formula	symmetry	system	method	remark	result
bare (0001) β-Si3N4	-	F atom (in C2F3; bonded to C; F-C 1.31 Å) of reacted hexafluorobutadiene (split into C2F3 (on N and Si), C2F2 (on N and Si) and F (on Si)), coverage 0.67 per nm²	HSE06 ΔSCF on r²SCAN+rVV10 geometries	its lab check passed, but had no case like this; the surface is metastable, as it has a lower form; other products may be lower; less sure, as electrons probably drifted into a level that the hole pulls down	EB(F 1s) (adsorbate-free surface E_vac = 0, calibrated to one experimental line) 693.80 eV
InGaZnO4 (indium gallium zinc oxide)	P2/m, monoclinic	Ga-vacancy pair (Ga_Zn–v_In), with its cations ordered, on the In site with 6 O neighbours at a mean 2.19 Å, net spin 2 μB at charge +2 and 1 μB at charge +1	DD-r²SCAN + one-dimensional multiphonon theory with HSE06 coupling	the same atoms are lower as another defect; from an extrapolated curve; other routes probably dominate; such values missed their lab check badly, and real capture can be far faster	electron capture cross-section σn at 300 K via direct multiphonon emission, defect charge q = +2 before capture 2.4e-19 cm²
Mo2N	I41/amd	free-standing 0.85 nm thick (100) film, 4 atomic layers, 300 K, current along [010]	PBEsol on rescaled r²SCAN geometries	not checked against measurements	ballistic electrical conductance per unit width with a rigid -0.2 eV shift of the Fermi level 8.83 G₀/nm; ballistic electrical conductance per unit width with a rigid -0.1 eV shift of the Fermi level 6.84 G₀/nm; ballistic electrical conductance per unit width with a rigid +0.1 eV shift of the Fermi level 6.67 G₀/nm; ballistic electrical conductance per unit width with a rigid +0.2 eV shift of the Fermi level 7.24 G₀/nm
Mo3Al	Pm-3n	Bi migration by the vacancy mechanism, on Mo's site, paired with a vacancy of Mo	r²SCAN	-	μ(Bi) at the transition state 0 Bohr magnetons; defect relaxation volume in the saddle-point configuration 9.6 Å³; minimum Bi-Mo distance at the transition state 2.62 angstrom; minimum Bi-Al distance at the transition state 3.11 angstrom
dissociation of adsorbed Si3H8 into adsorbed SiH3SiH2SiH2 and adsorbed H on the Si-terminated (011) surface of PtSi (b < a < c setting) precovered with 15.8 Si per nm²	-	1.58 nm² cell	r²SCAN+rVV10//rev-vdW-DF2	the same calculation in rev-vdW-DF2 missed its lab check on clean surfaces' barriers; the surface itself rearranges; the layer rearranges into a lower form than its reference; an adsorbed state may be short-lived; the search may have missed a lower arrangement of the layer	Ea,rev (from separately adsorbed products) 2.04 eV
GaAs(110) with OH on every surface Ga and H on every surface As, one per atom	-	reaction O-H* + InMe3 → O-InMe2* + CH4 (first ligand exchange), 1.35 nm² cell	r²SCAN+rVV10	-	QTAIM (Bader) charge of the reacting H atom at the transition state 0.51 e; QTAIM (Bader) charge of the reacting In atom at the transition state 1.43 e; QTAIM (Bader) charge of the reacting C atom at the transition state -0.43 e
amorphous In-Zn mixed oxide with a molar In-to-Zn ratio of 1:2	-	Zn atom (bonded to 5 O; 3.99 Å from the defect) at an O vacancy (charge +2; the missing O was bonded to 3 Zn; nearest metals Zn at 2.1 Å, Zn at 2.2 Å, Zn at 2.8 Å, Zn at 2.8 Å and Zn at 3.2 Å)	HSE06 on r²SCAN geometries	such values missed their lab check; a learned potential made the glass	⁶⁷Zn NQCC (C_Q) 12.9 MHz
[Au(C2H8N2)(OH)(H2O)]2+ (solvent: water)	-	square planar, singlet, ligand bound by 2 amine N; ligand, in any protonation state: ethylenediamine	B3LYP-D4/C-PCM with no outer waters	-	highest harmonic frequency 3756 1/cm
monoclinic gallium sesquioxide	-	Be-Ca pair (Be_Ga–Ca_Ga), charge 0, on the Ga site with 4 O at 1.84 to 1.87 Å and the Ga site with 6 O at 1.94 to 2.08 Å, atom: Be with 4 O at 1.57 to 1.72 Å, part of the defect	HSE06 ΔSCF on r²SCAN geometries	such values missed their lab check, which had only other elements	Be 1s binding energy minus that of beryllium substituting for gallium in charge state -1 0.98 eV
vapor-phase oxidative addition (OA) step RhH(CO)3 + Si2H6 → RhH(SiH3)2(CO)3	-	-	ωB97X-D3(BJ)	-	silicon–silicon distance for the ruptured bond in the reaction product 2.99 angstrom; Mayer BO of the ruptured Si-Si bond at the product geometry 0.15; r(Rh–Si) of the shorter newly formed bond in the product 2.38 angstrom; Mayer bond order of the shorter newly formed Rh-Si bond in the product 0.78; longer new Rh-Si bond length in the product 2.39 angstrom; Mayer bond index of the longer new Rh–Si bond in the product 0.78
Si on Hf's site near the interface of monoclinic HfO2(001) on amorphous SiO2	-	5.8 Å into the monoclinic HfO2 from interface 1, at a site bonded to 7 O	TASK	one site in one model; includes a wider rearrangement of the stack; involves a charge at which the stack's own anions bond to each other; its depth differs with its charge; the same calculation in HSE06 missed its lab check	effective U for charge state +1 -0.41 eV
splitting of surface-bound CH3CH2I into surface-bound CH2CH2I and H on the rhodium (111) surface already carrying 1.9 cyclopentadienyl ligands per square nanometer	-	1.57 nm² cell	rev-vdW-DF2	this method missed its lab check on clean surfaces' barriers; only an estimate, as no saddle converged; the clean surface's cell may differ in width; further bonds break past the saddle	coverage-induced shift of the transition-state energy from its clean-surface value, both relative to the gas phase 0.78 eV
GaP (gallium monophosphide)	F-43m, cubic	C dopant on the P sublattice at the Ga-core Lomer dislocation (pure edge), Burgers vector 1/2⟨110⟩, line along ⟨110⟩, glide plane (001), core structure: 5/7 ring, one defect per 15.4 Å of line	HSE06 on r²SCAN geometries	not checked against measurements; includes the potential of a charged line, which depends on the cell; the crystal between the cell's cores is strongly sheared	ε(+1/-1) − E_VBM,bulk at the core 0.87 eV
alpha-quartz germanium(IV) oxide	P3121, trigonal	P-Y pair (P_Ge–Y_Ge), charge +1, spin 1/2, about C1 symmetry, nucleus: O with 1 Ge at 1.71 Å and 1 Y at 2.06 Å, 2.87 Å from the atom with the most spin	DD-PBE0 on HSE06 geometries	a lower, rearranged state exists	a_iso(¹⁷O) -8.82 MHz; A_dip(¹⁷O) (A∥ = A_iso + 2A_dip) -5.30 MHz; quadrupolar coupling constant χ of oxygen-17 -5.91 MHz; local spin population from Voronoi analysis 0.028 electrons
OH-terminated amorphous SiO2 (4.1 OH nm⁻²)	-	etch step (*O)Si(OH)3 + H2O(g) + H2O(g) → *OH + H2O(g) + Si(OH)4(g) (H2O breaking the last Si-O back bond, with a second H2O as the proton's relay; once the site has reacted with 2 H2O), at the Si that starts bonded to O at 1.62, O at 1.63, O at 1.63 and O at 1.63 Å, whose 1.63 Å bond breaks, 1.45 nm² cell	transition-state theory on HSE06-D3(BJ)//r²SCAN+rVV10 with a CCSD(T) cluster correction	r2SCAN+rVV10 missed its lab check on barriers; one patch of a glass that a learned potential made; one site of one small amorphous model; the products lie above the transition state; the saddle may be that of another motion; the surface is metastable, as it has a lower form	log10(k/s⁻¹) for barrier crossing from the adsorbed state at 25 °C -19.6; log10(k/s⁻¹) for barrier crossing from the adsorbed state at 250 °C -6.3; log10(k/s⁻¹) for barrier crossing from the adsorbed state at 600 °C 0.7
reaction AlH(N(CH3)2)2* → Al(N(CH3)2)2* + H* on Al/Ru-terminated RuAl(110)	-	-	r²SCAN+rVV10//rev-vdW-DF2	this method puts whole depositions too far uphill; the slab's lower magnetic state isn't used	reaction energy at infinite separation of the adsorbed species 0.22 eV
Ru(0001), with a full layer of H in fcc hollows	-	N atom (bonded to 2 C and Si) of intact adsorbed SiH3(NMe2), coverage 0.99 per nm²	RPBE ΔSCF on r²SCAN+rVV10 geometries	its lab check passed, but had no case like this	N 1s binding energy (referenced to the Fermi level, calibrated to one measured line) 398.56 eV
MgZn3Se4	P-43m, cubic	Si-on-Se substitution (Si_Se), an ordered alloy	r²SCAN	this charge state isn't settled	net atomic charge of Si from Bader analysis, defect charge state 0 -0.51 e
TiN (titanium(III) nitride)	Fm-3m, cubic	ordered Sc-for-Ti substitution (1 per 8 Ti sites), neutral Ti7ScN8 cell of symmetry Fm-3m	RPBE	-	average cell edge a reduced to the host unit cell 4.302 angstrom
the third transition state in the aqueous oxidation of the Si-Si bond of SiF3-SiH3 (a cluster model of silicon) by H2O2 with NH3	-	3 further explicit waters, etchant at 1 mol/L, its parts already together, multistep oxidation; at this point: Si-O forms, Si-Si breaks, O-O breaks and H transfer	ωB97M-V/SMD//B3LYP-D4	-	Wiberg bond index of the Si–Si bond to the leaving group 0.63; net atomic charge of the silicon centre from intrinsic atomic orbitals 1.77 e; IAO atomic charge on the departing Si atom 0.31 e
amorphous multicomponent oxide with In, Ga and Zn cations in a mole ratio of 1:1:2	-	17 O atoms (those within 4 Å of the defect) at an O vacancy with one H 3.1 Å away (charge -1; as H on metal; the missing O was bonded to 1 In, 1 Ga and 2 Zn; the metals nearest to the vacant site are In at 1.7 Å, In at 2.1 Å, Zn at 2.2 Å, Ga at 2.7 Å and Zn at 3.2 Å)	r²SCAN	not checked against measurements; a learned potential made the glass; metals trap two of the electrons, and in HSE06 such forms are almost never as stable as charge +1; includes a lasting rearrangement of the glass; without the cell's charged background, about 0.2 eV higher per unit of positive charge	initial-state ⟨EB(defect) − EB(no defect)⟩ for the O 1s level of the same atoms -0.04 eV
rutile tin(IV) oxide	P42/mnm, tetragonal	In-Sb pair (In_Sn–Sb_Sn), charge +1, spin 1/2, about Cs symmetry, nucleus: In with 6 O at 2.10 to 2.28 Å, part of the defect, 2.28 Å from the atom with the most spin	r²SCAN on HSE06 geometries	-	indium-115 quadrupole coupling constant eQV_zz/h 191 MHz; local spin population from Voronoi analysis -0.005 electrons
wurtzite AlN with In on 8.33% of the cation sites and Gd on 8.33% of the cation sites	-	stress-free, one quasi-random Al40In4Gd4N48 cell, single domain	HSE06	not checked against measurements	stress-form piezoelectric constant (e33) 1.49 C/m2; stress-form piezoelectric constant (e31) -0.60 C/m2; stress-form piezoelectric constant (e15) -0.37 C/m2; clamped-film piezoelectric coefficient e31,f -1.11 C/m2
zinc blende GaN with Sr on 4.17% of the cation sites and Hf on 4.17% of the cation sites	-	stress-free, one quasi-random Ga44Sr2Hf2N48 cell	PBEsol	not checked against measurements	energy relative to the wurtzite phase 33.6 meV per formula unit
amorphous Ga-Zn mixed oxide with a molar Ga-to-Zn ratio of 5:1	-	O atom (bonded to 3 Ga; 3.01 Å from the defect) at interstitial H (charge +1; as a hydroxyl; nearest metals Ga at 2.4 Å, Ga at 2.4 Å, Ga at 2.8 Å, Ga at 3.0 Å and Ga at 3.1 Å)	HSE06 on r²SCAN geometries	such values missed their lab check; a learned potential made the glass	C_Q(¹⁷O) 4.77 MHz
ZrCl2* → ZrCl* + Cl* on D0₂₃-ZrAl3(110), Al-terminated	-	-	r²SCAN+rVV10//rev-vdW-DF2	this method puts whole depositions too far uphill	reaction energy at infinite separation of the adsorbed species 0.11 eV
V_O–2H complex near the a-SiO2/β-Ga2O3(-201) interface	-	1.0 Å into the β-Ga2O3 from interface 1	HISS	one site in one model; includes a wider rearrangement of the stack; its depth differs with its charge; not checked against measurements	total energy gain from adding 2 free H atoms, charge state +2 throughout 5.23 eV; total energy gain from adding 2 free H atoms, charge state +1 throughout 5.14 eV
oxidative attack of Br2 on the Zn–Te bond of the Zn(OH)(H2O)2–TeH cluster model of ZnTe in water	-	3 further explicit waters, etchant at 1 mol/L, multistep oxidation	ωB97M-V/C-PCM//B3LYP-D4	this method missed its lab check; the change with temperature is unreliable; the metal has fewer neighbors than in many solids, so may react far more easily than its film; the metal may hold too few waters; ωB97M-V's barriers on metals are below measured ones	per-bond log10 TST rate (rate in s⁻¹) for 1 M etchant at T = 80 °C 10.8
zincblende indium monophosphide	F-43m, cubic	C-S pair (C_P–S_P), in its lowest form at each charge	HSE06	-	defect relaxation volume for q = 0 -20.8 Å³; biaxial strain coefficient of the defect formation energy ((001) plane, tensile positive), lowest value over all orientations, charge state 0 79 meV/%; (dE_f/dε_∥)_max over orientations, (001) biaxial strain, tension positive, q = 0 86 meV/%; strain sensitivity of the defect formation energy under [110] uniaxial tensile stress, signed minimum over orientations (q = 0) 35 meV/%; rate of change of the formation energy with uniaxial-stress tensile strain along [110], q = 0, highest value over orientations 44 meV/%
a single Pd adatom at an A step (with a square microfacet) of Au(111)	-	-	transition-state theory on RPBE with r²SCAN+rVV10's prefactor	the same calculation in r2SCAN+rVV10 missed its lab check on barriers; only a scale, as the barrier is under 3 kT	adatom jump rate per path on the terrace at 400 °C 1.4e+11 s⁻¹
initially bare tetragonal SrTiO3(001), SrO-ended, after replacing 0.8 O per nm² by S	-	reaction O(surface) + 1/2 S2(g) → S(surface) + 1/2 O2(g), 1.21 nm² cell	rev-vdW-DF2//r²SCAN+rVV10	not checked against measurements	mean reaction energy between zero coverage and this coverage 0.44 eV
Ga3AlP4	P-43m	Ir on Al's site, an ordered alloy	r²SCAN	-	net atomic charge of Ir from Bader analysis, defect charge state +2 -0.15 e; net atomic charge of Ir from Bader analysis, defect charge state +1 -0.15 e